Calculations on 3R-WS2 (-1% isotropic strain within the (10-10) plane) with PBE+D3(BJ) yield an energy relative to the unstrained cell of 1.807 meV/atom and a mean in-plane stress, positive in tension of -1.708 GPa.